| Crystal | Space group | System | Theory | Remark | Result |
|---|---|---|---|---|---|
| ZrMoGeS6 | P3m1 | - | HSE06 | - | theoretical band-gap energy 0.0 eV |
| TiAs2O6H2 | P-3 | - | r2SCAN+D3(BJ) | - | minimum optical phonon frequency ω_min at the Γ point (imaginary modes negative) 100.8 1/cm; average high-frequency dielectric constant 3.965; zero-frequency electronic refractive index (directional average) 1.991; refractive index difference n_e − n_o -0.169 |
| monoclinic ordered NaGaTe0.5Se1.5 | C2 | - | mTASK | - | hole effective mass (harmonic mean over directions) 0.730 m_e |
| orthorhombic Ag1 Ir2 Zn4 | Cmmm | - | HSE06 | doubtful: it includes the strain energy of another functional's geometry | formation enthalpy -0.2 eV/atom |
| tetragonal Cr1 Mo2 N2 Ta1 | P4mm | - | HSE06 | doubtful | largest single-site spin moment (m_max) 2.722 Bohr magnetons |
| Mg2Be2SSe3 | P3m1 | - | GGA-PBEsol | - | C13 37.77 GPa; C33 135.3 GPa; C44 11.85 GPa; Voigt-Reuss-Hill Poisson ratio ν_VRH 0.345; longitudinal sound velocity v_l (polycrystalline) 5.140 km s⁻¹; transverse sound velocity v_t of the polycrystalline aggregate 2.497 km s⁻¹ |
| tetragonal La1 Pd1 Si1 | I41md | under uniaxial strain of +1.5% in the [110] direction | PET-OMat-S (machine-learned potential) | without LO-TO splitting | top zone-centre optical mode 293 1/cm |
| cubic ordered SrSe0.25S0.75 | Pm-3m | - | GGA-PBEsol | - | ε_s 12 |